| Crystal | Space group | Theory | Energy at which direct absorption first reaches 1 per micrometre [eV] | Theoretical E_onset − Eg [eV] | Energy at which direct absorption first reaches 10 per micrometre [eV] | Optical absorption coefficient for vertical transitions at a wavelength of 589 nm [per μm] | Ideal PCE at 0.5 μm absorber thickness (direct transitions only) [%] |
|---|---|---|---|---|---|---|---|
| Cs₃Ca₂Br₃Cl₄ | Immm | r²SCAN+rVV10 shifted to the HSE06 gap | 6.22 | 0.31 | 6.73 | 0.00 | 0.0 |
| Cs₅Rb₃F₈ | R3̄m | r²SCAN shifted to the HSE06 gap | 7.65 | 0.38 | 8.41 | 0.00 | 0.0 |